| Crystal | Case | Method | Remark | O-O bond length [Å] | Highest harmonic wavenumber of the defect's atoms, with the host held [cm-1] | Mean Bader charge of that O [e] |
|---|---|---|---|---|---|---|
| O_i in amorphous InGaZnO$_4$ with a low mass density of 4.75 g/cm³ | charge 0, as a peroxide ion, with O bonded to Zn at 1.92 Å, In at 2.20 Å, and O bonded to In at 2.14 Å, In at 2.31 Å | r²SCAN | a learned potential made the glass | 1.497 | 856 | -0.69 |